Simulation summary

crystal; space group; case; theory; result
In8Sn3; C2/m; -; r²SCAN; average DOS within approximately ±0.4 eV of the Fermi level 0.436 states/eV per atom
cadmium mercury sulfide CdHgS2; Pna2_1; (1 0 0) surface plane, d_slab = 3.6 Å; GGA-PBEsol; calculated VBM–CBM gap 1.4 eV